| Crystal | Space group | Functional | Result |
|---|---|---|---|
| trigonal CdI | P-3m1, trigonal | HSE06 | calculated least direct gap 2.55 eV |
| hexagonal Bi2(TeO3)3 | P6_3/m, hexagonal | r2SCAN | density 5.77 g/cm³; energy above competing phases 94 meV/atom; cohesive energy 3.74 eV/atom |
| rhombohedral Ni2AuSn4 | R-3m, rhombohedral | r2SCAN | energy of formation -0.2 eV per atom |
| tetragonal LaTaN2 | P4/nmm, tetragonal | PBE | calculated band gap 0.0 eV |
| tetragonal Hf2Pd | I4/mmm, tetragonal | r2SCAN | energy of formation -0.5 eV per atom |
| orthorhombic CaRhSi | Pnma, orthorhombic | r2SCAN | net moment 0.0 μB per atom |
| (001) face of silicon with 4 added Cl and 2 added Si (structure no. 276022) | - | Our DFT code (PBEsol) | energy from the start -0.77 eV |
| cubic La3Ge | Pm-3m, cubic | PBE | density 6.91 g/cm³; energy above competing phases 97 meV/atom; cohesive energy 4.49 eV/atom; states at Fermi level 1.37 per eV per atom |
| Cu with 0.39% Zr, 30 nm grains and Σ5(310) boundaries | - | VASP (PBEsol) with Borisov's relation | solute left in the grains 0.014 at%; segregation energy -1.75 eV |
| hexagonal TbRhPb | P-62m, hexagonal | r2SCAN | density 11.89 g/cm³; energy above competing phases -72 meV/atom; states at Fermi level 0.55 per eV per atom |
| tetragonal Ca(NH2)2 | I4_1/amd, tetragonal | r2SCAN+rVV10 | net moment 0.0 μB per atom |
| SnICl | Pnma | r2SCAN+rVV10 | density 4.93 g/cm³; energy above competing phases -18 meV/atom; cohesive energy 2.97 eV/atom |
| rhombohedral Ac2CuSiH3 | R3m, rhombohedral | r2SCAN | net moment 0.0 μB per atom |
| (0001)-oriented trigonal Mg2ZnI6 surface | P-31m, trigonal | r2SCAN+rVV10 | ionization potential 6.6 eV |
| Th2Ru2Al | C2/c | BEEF-vdW | density 10.51 g/cm³; states at Fermi level 0.86 per eV per atom |
| (100)-oriented tetragonal KN3 surface | - | r2SCAN+rVV10 | surface energy 0.3 J/m² |